Computed values

Crystal & Symmetry & Theory & a [angstrom] & Unit-cell edge length c [angstrom] & D$_{calc}$ [g/cc] & Mean nearest-neighbour (NN) spacing [angstrom] \\
\hline
Hg1 Mg3 Se1 Te3 & P3m1 & HSE06 hybrid DFT & 4.515 & 14.61 & 4.734 & 2.721 \\